- AuAlSe2 (I-42d): r²SCAN (remark: doubtful) mean high-frequency relative permittivity 8.402, polarization-averaged long-wavelength refractive index 2.899
- CuAuCdGeS3Te (P1): optPBE-vdW (remark: doubtful: the gap is so narrow that the bands may be crossed or inverted) calculated Eg 0.10 eV
- GaPSe₄ (P-42c), at 1 GPa: HSE06+D3 softest optical mode frequency at q = 0 (negative if unstable) 43.96 cm⁻¹
- Rh₄TiHf₃Sb₄ (P-43m): r²SCAN volume 20.1 Å³/atom
- IrAgK₂Cl₆ (P-3m1), -0.5% uniaxial strain along [1-100]: LDA strain energy 0.090 meV atom⁻¹, uniaxial stress (tension positive) -0.146 GPa
- Hg₃SeTe₂ (P3m1), on the lattice of Cd3SeTe2: r²SCAN mean distance to the closest neighbouring atom 2.749 angstrom, Hg-site bond length averaged over the 4 nearest neighbours 2.781 angstrom
- PdMgTe (F-43m): PET-OMat-S (machine-learned potential) modulus of rigidity (Hill average) 13.14 GPa, Young's modulus (Voigt–Reuss–Hill average) 37.20 GPa, c11 85.64 GPa, c12 66.82 GPa, c44 16.44 GPa, VRH Poisson's ratio 0.415
- CaOs2As2 (I4/mmm): r²SCAN volume 18.3 Å³/atom
- CaZrGeO5 (C2/c), +1.6% biaxial strain in the (001) plane: CHGNet 0.3.0 (machine-learned potential) volume 14.3 Å³/atom
- RuTi₂Zr (P4mm): r²SCAN DOS within ~0.2 eV of EF 1.199 states/eV per atom, avg. Fermi velocity vF 2.828 10⁵ m/s, direction-averaged Drude plasma frequency 4.104 eV, intraband plasma frequency ωp (E ∥ ab) 4.461 eV, ħω_p,c 3.273 eV, orientation-averaged ρλ product 9.557 10⁻¹⁶ Ω m²
- Bi₂Na₃Rb₂Cs (R-3m): GGA-PBEsol (remark: doubtful: the gap is so narrow that the bands may be crossed or inverted) calculated Eg 0.11 eV
- rhombohedral barium titanate (R3m): GGA-PBEsol highest Γ-point phonon frequency of the simulation cell 767.8 cm⁻¹
- CuLa₃GeSe₇ (P6₃): PET-MAD-S 1.6 (machine-learned potential) E_f -1.64 eV per atom
- In₂CuAuO₄ (P-6m2): LAK volume 14.8 Å³/atom
- Nb3Zn (Pm-3m), on the lattice of Zr3Zn: WC DOS within ~0.2 eV of EF 1.515 states/eV per atom, avg. Fermi velocity vF 2.908 10⁵ m/s
- Ge₅Si₂C (Cmm2): r²SCAN softest optical mode frequency at q = 0 (negative if unstable) 96.42 cm⁻¹